Calculated properties

According to the study of adsorption in BEEF-vdW (on RPBE's structures), the (0001) face of Nb2C (niobium hemicarbide) [P-3m1] has a BEEF-vdW ensemble uncertainty in the O adsorption energy of 0.29 eV.